Simulation summary

At the r2SCAN level, C (space group Fd-3m) (in tension along [111], other stresses relaxed) (remark: not checked against measurements) shows an engineering strain corresponding to the ideal tensile strength of 12.5 %.
At the harmonic transition-state theory on RPBE//rev-vdW-DF2 level, the reaction cyclo[CH(SiH3)CHCHCHCH]* → cyclo[CH(SiH2)CHCHCHCH]* + H* on Si-terminated C49-TiSi2(021) (axes a < c < b) shows a log10 of the forward rate constant in s⁻¹ at 200 °C of 9.8, a log10 of the forward rate constant in s⁻¹ at 300 °C of 10.5, a log10 of the forward rate constant in s⁻¹ at 400 °C of 11.0, a log10 of the reverse rate coefficient in s⁻¹ per surface site at 300 °C, for unit coverages of the reacting species of 9.3 and a log10 of the reactive uptake coefficient per gas-surface collision at T = 300 °C of -9.1.
According to B2GP-PLYP-D3(BJ)//ωB97X-D3(BJ), the gas-phase dissociative electron attachment e⁻ + SiMe3(Me-amd) → SiMe3⁻ + Me-amd (Me-amd: N,N'-dimethylacetamidinato) (remark: not checked against measurements) has a thermochemical onset at 0 K of 3.42 eV.
According to HSE06, La on In's site in ZnInGaO4 (space group R3m) (ordered model, neutral) (remark: its small supercell probably lowers the symmetry) has an on-site force constant of La along the softest direction of 8.0 eV/Å², an intermediate principal on-site spring constant k_mid of lanthanum of 18.0 eV/Å² and a maximum principal value of the onsite force-constant tensor Φ_ii of the lanthanum atom of 18.0 eV/Å².
At the r2SCAN level, the I_2 stacking fault on (0001) in cadmium sulphide (CdS) (space group P6_3mc) (under 3% tensile strain along the plane's normal, counting the work against that constant stress) shows an excess volume per unit fault area, ΔV/A of 0.01 angstrom and a fault-induced potential step ΔV (electron potential energy), crossing towards the cation face of -0.058 eV.
According to rev-vdW-DF2, the reaction Rh(acac)3* → Rh(CH3C(O)CHC(CH2)O)(acac)2* + H* on Rh(111) precovered with 3.8 NH per nm² (1.57 nm² cell, acac: acetylacetonate) (remark: this method missed its lab check on clean surfaces' barriers; any barrier to entering the layer is left out) has an apparent activation energy relative to the gas-phase reactant of -0.93 eV.
At the r2SCAN+rVV10//rev-vdW-DF2 level, TaCp adsorbed on Al-terminated Al3Ta(110) (remark: the same calculation in rev-vdW-DF2 missed its lab check) shows an E_form (ref. Ta(s), CH4(g), H2(g)) of 5.60 eV.
At the r2SCAN+rVV10 level, one NH3 molecule in amorphous fluorinated silicon oxide (SiOF) with 7 at.% fluorine (simulation cell Si36F8O68) (at one cell's lowest site, centred 2.38 Å from the nearest atom of the undisturbed glass, closest contact N to Si 2.05 Å, at rest) (remark: the glass is a bond-switching model) shows a molecular Bader charge of 0.06 e, a r_max (longest bond in the molecule) of 1.023 angstrom, a largest shift in position of a host atom of 0.39 angstrom and a glass strain energy of 1.16 eV.